The band of the Si-O stretch of OH bonded to Hf and Si (one mode per cell) at the reacting site after the step Ta-O-H* + HfCl4 → Ta-O-HfCl3* + HCl (earlier: TaCl5 binds at O-H and loses Cl as HCl, then H2O replaces the grafted group's Cl with OH, releasing HCl (four times)) on hydroxylated (101) face of α-cristobalite SiO2 with 4.9 OH nm⁻² present as single silanols (1.6 nm² surface cell) was studied in rev-vdW-DF2 (remark: the product may have lower forms), where its mean bond length ⟨r⟩ of the stretching bonds equals 1.677 Å.